Compound; Space group; System; Theory; Remark; Result
Li2BeSnSe4; I-4; at a pressure of 1.5 GPa; HSE06; -; atomic volume 22.1 Å^3/atom
Fe2Pd3Ni3; Pmmm; (001) plane strained biaxially by -3%, remaining dimensions unchanged; PBEsol; -; "energy relative to the unstrained structure 35.41 meV atom⁻¹; direction-averaged in-plane stress σip (positive for tension) -16.20 GPa"
K2NaYCl6; R-3; +1.5% biaxial strain in the (0001) plane; HSE06; -; atomic volume 30.1 Å^3/atom
B20 RhGe; P213; -; SevenNet-l3i5 (machine-learned potential); -; total energy with respect to the Pnma structure 36.78 meV atom⁻¹
NbRhAu; I4mm; -; HSE06; doubtful: it includes the strain energy of another functional's geometry; formation energy from the elements -0.41 eV per atom
AuMnO2; R-3m; -; PBEsol; -; net magnetization 1.00 Bohr magnetons per atom
Cd2Hg2S3Te; Pmmm; -; r2SCAN; -; "a-axis lattice constant 3.939 Å; lattice constant b 5.816 Å; c-axis lattice parameter 7.938 Å; ρ 7.758 g/cm³; mean distance to the closest neighbouring atom 2.755 Å"
C15 TaCo2; Fd-3m; -; PBEsol; -; "elastic stiffness coefficient c44 156.7 GPa; maximum spin magnetic moment on a single atom 0.308 μB; Poisson's ratio (Hill) 0.281; polycrystalline P-wave velocity 5.812 km s⁻¹; transverse sound velocity vt of the polycrystalline aggregate 3.209 km s⁻¹; θD from the mean sound velocity 462.2 K"
SbPOCl8; Pnma; at 0.5 GPa; rev-vdW-DF2; -; theoretical band gap Eg 1.87 eV
SnSi2O6; C222; (001) in-plane biaxial strain of -1.2%; rigid-ion Morse (force field); -; "energy relative to the unstrained structure 1.463 meV atom⁻¹; direction-averaged in-plane stress σip (positive for tension) -1.146 GPa"
LaSc3As4S4; Pm; -; HSE06; -; "ρ 4.708 g/cm³; mean distance to the closest neighbouring atom 2.596 Å; a-axis lattice constant 6.787 Å; lattice constant b 3.607 Å; c-axis lattice parameter 10.12 Å; interaxial angle β in the conventional cell 92.07 degrees"
Rh; Fm-3m; -; OFR2; -; "average DOS within approximately ±0.2 eV of the Fermi level 1.291 states/eV per atom; average Fermi velocity 6.181 10⁵ m/s"
In2B3NSb4; R3m; -; r2SCAN; -; average DOS within approximately ±0.2 eV of the Fermi level 0.252 states/eV per atom
InAlBP3; Imm2; -; PBEsol+D3(BJ); -; reciprocal of the direction-averaged inverse hole effective mass 0.243 m_e
CoPdB2; P2_1/c; -; PBEsol+DMFT; -; "largest paramagnetic-state d-shell local moment at long times 0.186 μB; largest instantaneous d-shell magnetic moment 1.435 μB; quasiparticle mass renormalization 1.282"
ZnWSe4; P21212; -; HSE06; -; theoretical band gap Eg 0.00 eV